LDA run on ordered ScAs0.5P0.5 [R-3m] finished: modulus of rigidity (G) = 64 GPa, modulus of elasticity in tension = 161 GPa
r2SCAN run on Hf2Ge2AsTe [P4mm] finished: modulus of rigidity (G) = 67 GPa, modulus of elasticity in tension = 166 GPa
r2SCAN run on Mg8NbSb3N12 [P2] finished: modulus of rigidity (G) = 131 GPa, modulus of elasticity in tension = 314 GPa
r2SCAN run on ordered Zr1.5Ti0.5In2Si3Te [Amm2] finished: modulus of rigidity (G) = 36 GPa, modulus of elasticity in tension = 88 GPa
r²SCAN+rVV10 run on BaIr2Sb2 [C2/c] finished: modulus of rigidity (G) = 27 GPa, modulus of elasticity in tension = 72 GPa
r2SCAN run on Pt2Ag3F [P-3m1] finished: modulus of rigidity (G) = 43 GPa, modulus of elasticity in tension = 118 GPa
r²SCAN+rVV10 run on CsRbSn2I6 [Pmn21] finished: modulus of rigidity (G) = 6 GPa, modulus of elasticity in tension = 16 GPa
r²SCAN+rVV10 run on CaSc7In8Te16 [C2/m] finished: modulus of rigidity (G) = 23 GPa, modulus of elasticity in tension = 59 GPa
r²SCAN+rVV10 run on Sr3La4O3 [I4/mmm] finished: modulus of rigidity (G) = 34 GPa, modulus of elasticity in tension = 80 GPa
r2SCAN run on Ta3V3C [Fd-3m] finished: modulus of rigidity (G) = 100 GPa, modulus of elasticity in tension = 262 GPa
r2SCAN run on CaLaPd6 [P4/mmm] finished: modulus of rigidity (G) = 40 GPa, modulus of elasticity in tension = 106 GPa
r²SCAN+rVV10 run on MnNbO5 [P4/n] finished: modulus of rigidity (G) = 51 GPa, modulus of elasticity in tension = 117 GPa
r2SCAN run on Rb2Ir3O8 [C2/m] finished: modulus of rigidity (G) = 27 GPa, modulus of elasticity in tension = 72 GPa
r2SCAN run on Ti9In4C6 [P-3m1] finished: modulus of rigidity (G) = 94 GPa, modulus of elasticity in tension = 234 GPa
r²SCAN+rVV10 run on SnAs [Pbam] finished: modulus of rigidity (G) = 14 GPa, modulus of elasticity in tension = 32 GPa
r²SCAN+rVV10 run on TlCo3S5 [P21/m] finished: modulus of rigidity (G) = 37 GPa, modulus of elasticity in tension = 98 GPa
r²SCAN+rVV10 run on Zr2NbTe3 [P-62m] finished: modulus of rigidity (G) = 63 GPa, modulus of elasticity in tension = 159 GPa
r2SCAN run on La5Ni2Si3 [Cmcm] finished: modulus of rigidity (G) = 22 GPa, modulus of elasticity in tension = 57 GPa
r²SCAN+rVV10 run on K2Sn2O3 [C2/m] finished: modulus of rigidity (G) = 21 GPa, modulus of elasticity in tension = 52 GPa
r2SCAN run on V2O5 [Cc] finished: modulus of rigidity (G) = 25 GPa, modulus of elasticity in tension = 60 GPa
LDA run on W2P [P4/nmm] finished: modulus of rigidity (G) = 159 GPa, modulus of elasticity in tension = 400 GPa
r²SCAN+rVV10 run on BiAlS3 [Pm] finished: modulus of rigidity (G) = 16 GPa, modulus of elasticity in tension = 41 GPa
r2SCAN run on CaZr(AsO4)(PO4) [I-4m2] finished: modulus of rigidity (G) = 72 GPa, modulus of elasticity in tension = 186 GPa
r2SCAN run on LiReO4 [Cmcm] finished: modulus of rigidity (G) = 22 GPa, modulus of elasticity in tension = 52 GPa
r2SCAN run on Y9ON6F5 [Cm] finished: modulus of rigidity (G) = 86 GPa, modulus of elasticity in tension = 214 GPa
r²SCAN+rVV10 run on In9RhTe8 [R-3] finished: modulus of rigidity (G) = 16 GPa, modulus of elasticity in tension = 42 GPa
r2SCAN run on KV5O8 [C2/m] finished: modulus of rigidity (G) = 48 GPa, modulus of elasticity in tension = 125 GPa
r2SCAN run on TiMoC2 [P63/mmc] finished: modulus of rigidity (G) = 222 GPa, modulus of elasticity in tension = 538 GPa
r²SCAN+rVV10 run on Ba2MgH6 [P63mc] finished: modulus of rigidity (G) = 33 GPa, modulus of elasticity in tension = 77 GPa
PBEsol run on Hf3HgB4Bi [P3m1] finished: modulus of rigidity (G) = 42 GPa, modulus of elasticity in tension = 111 GPa
r2SCAN run on CuAl2VN4 [I-42m] finished: modulus of rigidity (G) = 91 GPa, modulus of elasticity in tension = 236 GPa
r2SCAN run on La2Bi4O9 [P1] finished: modulus of rigidity (G) = 11 GPa, modulus of elasticity in tension = 30 GPa